Calculated properties

Q: What does ωB97M-V/SMD//B3LYP-D4 give for the oxidation of the Si–C bond in Si(OH)F2-CH3 (a cluster model of a low-k organosilicate dielectric) by aqueous H2SO5 (multi-step oxidation pathway, 3 extra explicit waters, 1 mol L⁻¹ pre-associated etchant) (remark: this method missed its lab check; probably too high, as this functional overestimates saddles with a long O-O bond)?
A: The Gibbs energy of the second transition state relative to the separated reactants (C-O forms, Si-C breaks, O-O breaks and 2 H transfers, 25 °C) is 153.9 kJ/mol.

Q: What does LC-ωPBE-D3(BJ)/SMD//B3LYP-D4 give for the aqueous cleavage of the Ge-Si bond of Ge(OH)2-Si on an edge of a ten-atom cage cut from silicon and capped with H, as on a (100) face, with Si elsewhere (a cluster model of SiGe) by F⁻ (3 further explicit waters, etchant at 1 mol/L, associative path) (remark: this method missed its lab check; no saddle was found, so a constrained structure stands in for it)?
A: The relative free energy of TS2 at 25 °C (Ge-Si cleavage, separated reactants taken as zero) is 122.1 kJ mol⁻¹.

Q: What does r2SCAN-D4/SMD//B3LYP-D4 give for the silicon nitride wet-etch step in which water, aided by H3PO4, cleaves the Si-N bond of the model cluster Si(NHSiH3)(NH2)2-NH2 in aqueous solution (plus 3 explicit H2O, etchant conc. 1 M, proceeding associatively) (remark: this method missed its lab check)?
A: The Gibbs energy ΔG at 25 °C of transition state 2 (2 hydrogen transfers) referenced to infinitely separated reactants is -30.6 kJ mol⁻¹ and the Gibbs energy ΔG at 25 °C of the third intermediate (an adduct) referenced to infinitely separated reactants is -71.4 kJ mol⁻¹.

Task: estimate the r2SCAN-D4/SMD//B3LYP-D4 result for the aqueous cleavage of the Hf-O bond of Hf(OH)3-OHf(OH)3 (a cluster model of HfO2) by H3PO4 (6 further explicit waters, etchant at 1 mol/L, a path on which the metal first binds the new group) (remark: this method missed its lab check; no saddle was found, so a constrained structure stands in for it; includes the metal's uptake of water; the metal may hold too few waters; forms with a further bridge, which can be much lower, were left out).
Answer: relative free energy of TS2 at 25 °C (Hf-O cleavage, separated reactants taken as zero) -112.5 kJ mol⁻¹